rev-vdW-DF2 predicts that cyclo[C(CHCH3)CHCH(O)CHCHCH]* → cyclo[C(CHCH2)CHCH(O)CHCHCH]* + H* on Mo(111) has a C-H distance in the transition state (breaking bond) of 1.52 Å, a magnitude of the transition state's imaginary frequency (rigid slab) of 864 cm-1, a net Bader charge on the adsorbate in the transition state of -2.09 e and a zero-point correction to the forward barrier of -0.20 eV.
r2SCAN+rVV10 gives Sc adatom on free-standing 1H-MoSe2 monolayer with a MoSe_6 vacancy, one Mo removed with all six nearest Se (at the saddle point for penetration through the sheet) a distance from the sheet's mid-plane of 0.03 Å, a Bader charge of Sc of 1.59 e, a Hirshfeld moment of Sc of 0.22 μB, a net spin moment of 3 μB, a shortest Sc-Se distance of 2.91 Å and a shortest Sc-Mo distance of 2.93 Å.
rev-vdW-DF2 gives the decomposition of chemisorbed or physisorbed AlH2I to surface-bound AlHI and H on Al/Rh-terminated RhAl(110) a Al-H distance in the transition state (breaking bond) of 2.35 Å, a magnitude of the transition state's imaginary frequency (rigid slab) of 277 cm-1, a net Bader charge on the adsorbate in the transition state of 0.68 e and a zero-point correction to the forward barrier of -0.03 eV.
r2SCAN-D4//ωB97X-D3(BJ) gives the fragmentation of an isolated WF5(SH) molecule into WF5⁻ and SH upon electron attachment (remark: not checked against measurements) a thermochemical threshold energy at 0 K of 0.54 eV.
PBEsol + transition-state theory with r2SCAN vibrations gives titanium disilicide (TiSi2) in Fddd (Ti excess of 0.2 at.%, cell axes labeled in order of increasing length) (remark: the same calculation in r2SCAN missed its lab check on diffusion in compounds; leaves out a mechanism that could be faster; a lower path may exist) a Arrhenius activation energy at 300 °C of the net-transport (not tracer) diffusivity of Ti (along c) of 3.41 eV, a log10 of the net-transport (not tracer) diffusivity of Ti in cm²/s at 100 °C (along c) of -47.5, a log10 of the net-transport (not tracer) diffusivity of Ti in cm²/s at 300 °C (along c) of -31.5 and a log10 of the net-transport (not tracer) diffusivity of Ti in cm²/s at 400 °C (along c) of -27.0.
r²SCAN predicts that an In atom (bonded to 6 O at 2.14 to 2.37 Å) in amorphous InGaZnO4 (cooled at 270 K/ps) (defect-free, quenched sample 4) (remark: such values missed their lab check, which had only other elements; a learned potential made the glass) has a quadrupole coupling C_Q of ¹¹⁵In of 249 MHz and a field-gradient asymmetry η of 0.05.
ωB97M-V//ωB97X-D3(BJ) gives gaseous SiF2(NEt2) (name: (diethylamido)difluorosilicon) a Si 3p share of the extra electron's orbital in the relaxed anion of 40 %, a Si 3s share of the extra electron's orbital in the relaxed anion of 34 %, a F 2p share of the extra electron's orbital in the relaxed anion of 11 %, a N 2p share of the extra electron's orbital in the relaxed anion of 4 % and a root-mean-square radius of the extra electron's orbital in the relaxed anion of 1.7 Å.
r2SCAN+rVV10 gives a Cl atom (bonded to Al, and to Al of the surface; one of 2 alike) of intact adsorbed AlCl3 on clean Al(111) surface (θ = 0.91 nm⁻²) a bond length Cl-Al of 2.24 Å, a bond length Cl-Al (to the surface) of 2.53 Å and a height above the adsorbate-free surface's top heavy atom of 2.7 Å.